Calculated properties

formula	symmetry	case	method	specific surface energy [J m-2]
Ba3PdIn2	Pnma	(102)-oriented surface	r2SCAN	0.44